1. trigonal In9AuNi5 (space group No. 157): PET-OMat-S (machine-learned potential) compression modulus 87 GPa
2. In2Ga5P5Sb2 (space group R3m), at 0.5 GPa: HSE06 calculated band gap E_g 0.39 eV
3. rhombohedral AlCo6 (space group No. 148), P = 1.5 GPa: r2SCAN density of electronic states g(E) within roughly 0.2 eV on either side of the Fermi level 0.969 states/eV per atom, spin polarization around the Fermi energy -69.80 %, maximum site-projected spin moment 1.894 Bohr magnetons
4. monoclinic C7H3F2N (space group No. 11), P = 1 GPa: DSH calculated band gap E_g 6.09 eV
5. La6O6SeS2 (space group P-31m): r2SCAN m_h* (harmonic average over directions) 1.313 m0, polycrystalline shear modulus in the Voigt-Reuss-Hill approximation 52.07 GPa, Young's modulus E in the Hill approximation 133.6 GPa, elastic stiffness constant C11 164.9 GPa, elastic stiffness constant C12 74.03 GPa
6. tetragonal MnK2CsSe4 (space group No. 121), uud state: AM05 maximum site-projected spin moment 1.837 Bohr magnetons, E − E(FM start) -3.597 meV per Mn atom
7. CuAlTe2 (space group I-42d): HSE06 calculated minimum direct energy gap 2.196 eV, m_h* (harmonic average over directions) 0.334 m0; vs measured: band gap = 2.06 eV
8. Ba3Mg2Cu2As4 (space group P-3m1), +1% uniaxial strain along [11-20]: PBEsol+D3 calculated minimum direct energy gap 0.352 eV
9. RuIn3 (space group P42/mnm), +3% biaxial strain in the (110) plane: r2SCAN calculated band gap E_g 0.26 eV
10. rhombohedral CuGeSbSe (space group No. 160), in the CuGeAsSe lattice: PBEsol density of electronic states g(E) within roughly 0.2 eV on either side of the Fermi level 0.110 states/eV per atom
11. In2TeSe (space group P-6m2): rev-vdW-DF2 average volume per atom 32.8 Å^3/atom
12. monoclinic ordered Al2Te1.5Se1.5 (space group No. 8): DSH calculated minimum direct energy gap 3.504 eV